Formula	System	Functional	Remark	Lower bound on the uptake rate on Ru(0001) relative to that on SiO₂ at 150 °C, as log10	Lower bound on the uptake rate on Ru(0001) relative to that on SiO₂ at 250 °C, as log10	Lower bound on the uptake rate on Ru(0001) relative to that on SiO₂ at 350 °C, as log10	Upper bound of log_10(r_Ru(0001)/r_SiO₂), r = uptake rate, at 150 °C	Upper bound of log_10(r_Ru(0001)/r_SiO₂), r = uptake rate, at 250 °C	Upper bound of log_10(r_Ru(0001)/r_SiO₂), r = uptake rate, at 350 °C
clean Ru(0001) vs. amorphous SiO₂ with 4.1 OH/nm²	initial uptake of tricarbonyl(1,3-cyclohexadiene)ruthenium after the inhibitor trimethoxy(propyl)silane (100 Pa; a layer with a one-molecule gap in each cell wherever it stays), under 10 Pa of precursor	transition-state theory on rev-vdW-DF2//r2SCAN+rVV10 (no better than guessing on published processes)	this method missed its lab check on sticking probabilities; first steps on ideal surfaces, not a film's selectivity; one patch of a glass that a learned potential made; the limits are for a further step that takes 1 s or no time; the slab has a lower form; this approach missed its lab check on selectivity; uptake on Ru(0001) may be too high; uptake on SiO2 may be too low	5.1	5.2	5.3	14.5	14.6	12.9